Task: estimate the HSE06 result for LaYTe2O2 (Aea2, no. 41) (remark: doubtful: it includes the strain energy of another functional's geometry).
Answer: mixing enthalpy with respect to Cmce LaTeO and Cmce YTeO 12.99 meV per atom